First-principles data

* B3 BeSe, Si at the Se position (Si<sub>Se</sub>), 1 in 27: HISS calculated max. energy gap near E<sub>F</sub> 1.648 eV, calculated energy of the lowest unoccupied state relative to the highest occupied state 0.000 eV, M<sub>tot</sub> per cell 2 μB, largest atomic spin magnetic moment 0.536 μB [lab value: undoped BeSe (adamantine, F-43m): band gap 4.3 eV (300 K)]
* cubic Li<sub>2</sub>PtH<sub>6</sub> [Fm-3m, cubic]: r2SCAN+D3(BJ) calculated max. energy gap near E<sub>F</sub> 3.217 eV, calculated energy of the lowest unoccupied state relative to the highest occupied state 3.217 eV
* Sb2Se2Te [R-3m], Au substituting for Sb, 1 in 26: HSE06 (remark: doubtful: the k-mesh, or the interpolation on it, may be too coarse) calculated max. energy gap near E<sub>F</sub> 0.708 eV
* stannite-type Cu<sub>2</sub>ZnSnS<sub>4</sub>, O at the S position (O<sub>S</sub>), 1 in 16: HSE06 calculated max. energy gap near E<sub>F</sub> 0.982 eV, calculated energy of the lowest unoccupied state relative to the highest occupied state 0.982 eV